First-principles data

Si(100)-(2×1), with one F on each dimer atom, etch step (*Ge)(*Si)SiF2 + F2(g) → (*Si)SiF3 + *GeF (F2 breaking the Si-Ge back bond; once the site has reacted with 1 F2; Ge in place of one of the site's Si neighbours), 1.18 nm² cell by r2SCAN+rVV10 (remark: a ligand bridges two atoms, which the equation doesn't show) => change in zero-point energy from the separated reactants to the product 0.07 eV